DFT results

an O vacancy with added 2 F near the interface of amorphous SiO2 on amorphous InGaZnO4 (1.2 Å into the amorphous InGaZnO4 from interface 2) was studied in HISS (remark: one site in one model; includes a wider rearrangement of the stack; a lower structure may be missing; not checked against measurements), where its ΔE_pass relative to F2 molecules, E_F at mid-gap of a-InGaZnO4 (negative = exothermic) equals -5.95 eV and its passivation reaction energy ΔE (reactants 2 HF, product H2, negative if exothermic), E_F at amorphous InGaZnO4 midgap equals 0.13 eV.